1. GaSb-I, neutral gallium-on-antimony antisite defect (Ga_Sb), supercell size: 32 atoms: r2SCAN calculated max. energy gap near EF 0.290 eV, calculated energy of the lowest unoccupied state relative to the highest occupied state 0.000 eV; vs observed: undoped GaSb (F-43m): band gap 0.73 eV (298 K)
2. BeAl6P2As5 in C2, intermediate pair: HSE06 calculated max. energy gap near EF 1.686 eV, calculated energy of the lowest unoccupied state relative to the highest occupied state 0.000 eV
3. delafossite LaCuO2, molybdenum substituting for copper (Mo_Cu), 1/8 substitution: r2SCAN calculated max. energy gap near EF 0.932 eV, calculated energy of the lowest unoccupied state relative to the highest occupied state 0.932 eV
4. Cd4SeTe3 in Amm2, gallium substituting for cadmium (Ga_Cd) (next to 4 Te), 12.5% Ga doping: PBEsol calculated max. energy gap near EF 0.245 eV, calculated energy of the lowest unoccupied state relative to the highest occupied state 0.000 eV
5. Cs2NaLi3As2 in Pm: PBEsol calculated max. energy gap near EF 0.579 eV, calculated energy of the lowest unoccupied state relative to the highest occupied state 0.579 eV
6. Rb4AuI2Cl in P2/m, neutral iodine-on-chlorine antisite defect (I_Cl), supercell size: 32 atoms: HISS calculated max. energy gap near EF 3.922 eV, calculated energy of the lowest unoccupied state relative to the highest occupied state 3.922 eV
7. YSc4AlN6 in Pmmm, indium substituting for scandium (In_Sc) (site 1 of 2), 1/8 substitution: HSE06 calculated max. energy gap near EF 1.552 eV, calculated energy of the lowest unoccupied state relative to the highest occupied state 1.552 eV
8. zinc-blende InAs in F-43m, Nb substituting for In, 6.25% Nb: HISS (remark: doubtful) calculated max. energy gap near EF 0.917 eV; vs observed: undoped InAs (zinc blende, F-43m): band gap 0.36 eV